1. a-SiO<sub>2</sub> (4.1 OH/nm²), band of the Si-O stretch of OH bonded to Si (mixed with the motion of the slab's own bonds; the lower in wavenumber of 2 such; one mode per cell) at the reacting site before the step O-H* + SiCl4 → O-SiCl3* + HCl, 1.5 nm² cell: r²SCAN+rVV10 (remark: not checked against measurements; one small patch, and a learned potential made the glass; less sure, as it couples to atoms that were held) infrared intensity per cell for polarization perpendicular to the surface 10 km/mol